monoclinic W<sub>3</sub>MoS<sub>4</sub>O<sub>4</sub> (Pm, No. 6), -2% uniaxial strain parallel to [100] by optB88-vdW => energy relative to the unstrained cell 5.944 meV/atom, uniaxial stress, positive in tension -6.431 GPa
hexagonal WMo<sub>3</sub>Se<sub>8</sub> (P-6m2, No. 187), -1.5% uniaxial strain parallel to [11-20] by rVV10 => energy relative to the unstrained cell 2.401 meV/atom, uniaxial stress, positive in tension -2.445 GPa